Computed values

According to r²SCANh, rhombohedral PbZn4SeTe4 (#160) has a calculated band gap of 1.04 eV.